crystal  space group  system  method  remark  result
Ba3 Cd2 Mg3 Pd3 Zn1  Cm  -  r2SCAN  -  average distance between Zn and its 6 nearest neighbours 2.771 Å; average distance between Cd and its 6 nearest neighbours 2.879 Å
α-boron suboxide  -  at p = 2 GPa  PBEsol  without LO-TO splitting  highest-frequency Γ mode without LO–TO splitting 1163 cm⁻¹
Ba5 S3 Se1 Te1  Cm  -  PET-MAD-S 1.6 (machine-learned potential)  -  mean atomic volume 35.8 Å³/atom
Ag1 Cu5  P4/mmm  at p = 20 GPa  r²SCAN+D3(BJ)  -  average DOS within approximately ±0.2 eV of the Fermi level 0.264 states/eV per atom
Cs2 F6 Pb1  P-3m1  at p = 1.5 GPa  PBEsol  -  min. optical phonon freq. at Γ (imag. as negative) 62.98 cm⁻¹; direction-averaged optical dielectric constant 2.580; long-wavelength refractive index n_∞ averaged over polarisation directions 1.606; birefringence Δn (n_e − n_o) -0.028
NiRh2Zn3  P4/mmm  on the lattice of NiAu2Zn3  BEEF-vdW  -  average DOS within approximately ±0.2 eV of the Fermi level 0.620 states/eV per atom
Ag1 Pt1 Sb2 Yb2  P-4m2  -  HSE06  -  theoretical E_gap 0.00 eV
Mg3Hg3Zn2O8  P4mm  on the lattice of Mg3Cd3Zn2O8  optB88-vdW+U  -  average DOS within approximately ±0.4 eV of the Fermi level 0.080 states/eV per atom